Sc8IrAl2 in Immm by r²SCAN → nearest-neighbour bond length d(Sc–Ir) 2.59 Å, nearest-neighbour bond length d(Sc–Al) 3.02 Å, dNN(Sc–Sc) 3.06 Å
InHf2P in R-3m by r²SCAN → nearest-neighbour bond length d(Hf–P) 2.51 Å, nearest-neighbour bond length d(Hf–In) 3.10 Å
NiMg2Ca in Cmcm by r²SCAN → nearest-neighbour bond length d(Mg–Ni) 2.69 Å, nearest-neighbour bond length d(Ca–Ni) 3.03 Å
In6Ir6Sr in Immm by r²SCAN → nearest-neighbour bond length d(Ir–In) 2.74 Å, dNN(In–In) 2.88 Å, nearest-neighbour bond length d(Sr–In) 3.05 Å
SnSc2Ag2S6 in C2/m by r²SCAN → nearest-neighbour bond length d(Ag–S) 2.55 Å, nearest-neighbour bond length d(Sn–S) 2.55 Å, nearest-neighbour bond length d(Sc–S) 2.60 Å
C8H10O4 in P-1 by r2SCAN+rVV10 → nearest-neighbour bond length d(C–H) 1.08 Å, nearest-neighbour bond length d(C–O) 1.22 Å
Pt4PdCa5 in P4/mmm by r²SCAN → nearest-neighbour bond length d(Ca–Pt) 2.98 Å, nearest-neighbour bond length d(Ca–Pd) 3.05 Å
PuCe3K3S8 in R-3m by r2SCAN+rVV10 → nearest-neighbour bond length d(Pu–S) 2.77 Å, nearest-neighbour bond length d(Ce–S) 2.83 Å, nearest-neighbour bond length d(K–S) 3.20 Å